Calculated properties

We ran PET-OMAD-S (machine-learned potential) on Mg4SeTe3 in #121 and found that its energy of formation is -0.9 eV/atom.
We ran MS-PBEl on ScSe in #216 and found that its energy of formation is -1.3 eV/atom.
When Li2CdSnSeSTe2 in #8 is calculated with DFT-PBEsol, the energy of formation is -0.6 eV/atom.
When Ca4Ru in #221 is calculated with SCAN (remark: doubtful: it includes the strain energy of another functional's geometry), the energy of formation is 0.1 eV/atom.
We ran DFT-HSE06 on Ga5Al3N8 in #160 and found that its energy of formation is -0.9 eV/atom.
When LuHf3Pd4 in #8 is calculated with MACE-MPA-0 (machine-learned potential), the energy of formation is -0.7 eV/atom.
When MgCu2Al3 in #123 is calculated with SCAN (remark: doubtful: it includes the strain energy of another functional's geometry), the energy of formation is -0.2 eV/atom.
When Rb2TaNbO6 in Imm2 is calculated with MACE-MPA-0 (machine-learned potential), the energy of formation is -2.6 eV/atom.
We ran DFT-PBEsol on HfZr3C2N2 in #65 and found that its energy of formation is -1.5 eV/atom.
When CaCoS2O8 in C2/m is calculated with DFT (LDA) (remark: doubtful: it includes the strain energy of another functional's geometry), the energy of formation is -1.9 eV/atom.
When Sn7Ge in #121 is calculated with SCAN+rVV10, the energy of formation is 0.1 eV/atom.
We ran optB86b-vdW on SiGe7 in #115 and found that its energy of formation is 0.0 eV/atom.